Simulation summary

[HSE06 hybrid DFT] ZnCd2SeTe2 (space group #119), +3.6% shear strain between [001] and [100]: lowest optical phonon at the zone centre (negative if imaginary) = 43.26 cm⁻¹
[HSE06 hybrid DFT] GePb2Si2C4Sn (space group P1): lowest optical phonon at the zone centre (negative if imaginary) = 91.79 cm⁻¹
[r2SCAN meta-GGA] Co8RhNi (space group #83): magnetic moment = 1.7 μB per atom
[HSE06 hybrid DFT] ordered HgS0.25Se0.5Te0.25 (space group #156), on the lattice of Cd4SSe2Te: calculated band gap = 0.0 eV
[HSE06+D3(BJ)] In2Ga2Se3Te (space group Cm): lowest optical phonon at the zone centre (negative if imaginary) = 45.25 cm⁻¹
[PET-MAD-S 1.6 (machine-learned potential)] Cd3HgS2Se2 (space group R3m), +3% biaxial strain in the (10-10) plane, other dimensions held (remark: without LO-TO splitting): highest zone-center phonon = 259 cm⁻¹
[PET-OMat-S (machine-learned potential)] Ta3MgB8 (space group #191): volume = 9 Å³ per atom
[DFT (PBEsol)] RuV2TiN2 (space group #44): longitudinal speed of sound in a polycrystal = 7.396 km/s, transverse speed of sound in a polycrystal = 4.032 km/s, elastic Debye temperature = 605.8 K
[r2SCAN meta-GGA] AuKRbAs (space group #11): formation energy = -0.6 eV per atom
[GAM] Ga2PN (space group P4/mmm): volume = 14 Å³ per atom
[HISS] ordered LaTe0.25Se0.75At (space group #8): calculated smallest direct gap = 3.285 eV
[DFT (PBEsol)] NaIF (space group #139) (remark: without LO-TO splitting): highest zone-center phonon = 338 cm⁻¹
[PBEsol+SOC] Ti2AuAg3 (space group P4mm), on the lattice of Sc2AuAg3: magnetic moment = 0.2 μB per atom
[HSE06 hybrid DFT] MgCu2Se2 (space group P-3m1) (remark: without LO-TO splitting): highest zone-center phonon = 240 cm⁻¹
[WC] LiSrCuF6 (space group P312): largest spin moment on one atom = 1.114 μB
[HSE06 hybrid DFT] CdPd2Pt (space group #65): volume = 16 Å³ per atom
[SevenNet-0 (machine-learned potential)] Nb3Hf2N4 (space group #164): volume = 12 Å³ per atom
[r2SCAN meta-GGA] IrCoV2La (space group #63), on the lattice of LaTi2CoIr: lowest optical phonon at the zone centre (negative if imaginary) = 96.29 cm⁻¹
[HSE12s+SOC] CuAg2Mo2 (space group #107): density of states within about 0.2 eV of the Fermi level = 0.580 states/eV per atom
[HSE06 hybrid DFT] ThSrF6 (space group #225): Poisson's ratio (Hill average) = 0.337
[MACE-MPA-0 (machine-learned potential)] ordered Rb2PdAs0.5P1.5 (space group #6): shear modulus (Hill average) = 11.19 GPa, Young's modulus (Hill average) = 29.20 GPa, highest zone-centre vibration of the computed cell = 423.6 cm⁻¹, energy of mixing from Rb2PdP2 and Rb2PdAs2 in the Cmcm structure = -2.198 meV/atom, Poisson's ratio (Hill average) = 0.304, longitudinal speed of sound in a polycrystal = 3.175 km/s
[PET-MAD-S 1.6 (machine-learned potential)] ordered AlAs0.6Sb0.4 (space group #44): formation energy = -0.4 eV per atom
[HSE06 hybrid DFT] BiGaK2O4 (space group #10): calculated smallest direct gap = 3.306 eV
[r2SCAN meta-GGA] In2SnS (space group I-42d): volume = 31 Å³ per atom